wurtzite AlN with Dy on 8.33% of the cation sites, stress-free, one quasi-random Al44Dy4N48 cell by r²SCAN+rVV10 → average volume per cation 21.80 Å^3, c/a axial ratio 1.588, mean internal coordinate u 0.3841
an isolated pair of neutral Mo and Lu atoms, lowest electronic state found, relative to the separate atoms by scalar-relativistic r²SCAN (remark: not checked against measurements) → pair potential V(r) at r = 0.35 Å 10001.6 eV, pair potential V(r) at r = 0.4 Å 6847.1 eV, pair potential V(r) at r = 0.45 Å 4803.4 eV, pair potential V(r) at r = 0.5 Å 3382.9 eV, pair potential V(r) at r = 0.6 Å 1761.7 eV, pair potential V(r) at r = 0.7 Å 994.3 eV